DFT results

Q: What does ωB97X-D3(BJ) give for the gas-phase abstraction RhH(CO)4 + Br → Rh(CO)4 + HBr?
A: The entropy change from separated reactants to the transition state on the doublet potential energy surface at 298 K and 1 bar is -102.4 J/(mol K) and the ΔZPVE from the separated reactants to the doublet TS is -7.8 kJ mol⁻¹.

Q: What does ωB97X-D3(BJ) give for the gas-phase protolysis W((CH3)3CN)2(N(CH3)2)2 + CH3OH → W((CH3)3CN)2(N(CH3)2)(CH3O) + HN(CH3)2?
A: The ΔS‡ (298 K, 1 bar, singlet path, vs. separated reactants) is -192.2 J/(mol K) and the ΔZPVE from the separated reactants to the singlet TS is -0.2 kJ mol⁻¹.